## Rb6PdGe2 (01-15) (R-3m)
r²SCAN results
surface energy: 0.20 J/m²

## B19 VPt (Pmma)
r²SCAN results
energy of formation: -0.68 eV per atom